First-principles data

[r²SCAN] CuZnAl4 in I4_1/amd: states at the Fermi level per eV per atom of its element (Cu 3d) = 0.054, states at the Fermi level per eV per atom of its element (Zn 3d) = 0.013, states at the Fermi level per eV per atom of its element (Al 3p) = 0.23
[r2SCAN+rVV10] BaSrPd2As2 in P-3m1: states at the Fermi level per eV per atom of its element (Ba 5d) = 0.27, states at the Fermi level per eV per atom of its element (Sr 4d) = 0.30, states at the Fermi level per eV per atom of its element (Pd 4d) = 0.59, states at the Fermi level per eV per atom of its element (As 4s) = 0.021, states at the Fermi level per eV per atom of its element (As 4p) = 0.96
[r²SCAN] NdAg2Si2 in I4/mmm: states at the Fermi level per eV per atom of its element (Nd 5d) = 0.40, states at the Fermi level per eV per atom of its element (Ag 4d) = 0.048, states at the Fermi level per eV per atom of its element (Si 3p) = 0.22
[r²SCAN] Y2NiIn3 in Pmm2: states at the Fermi level per eV per atom of its element (Y 4d) = 0.77, states at the Fermi level per eV per atom of its element (Ni 3d) = 0.60, states at the Fermi level per eV per atom of its element (In 5s) = 0.024, states at the Fermi level per eV per atom of its element (In 5p) = 0.29